At the LDA level, monoclinic Cd₃S₂Se [P2/m] shows an average volume per atom of 20.3 Å^3/atom.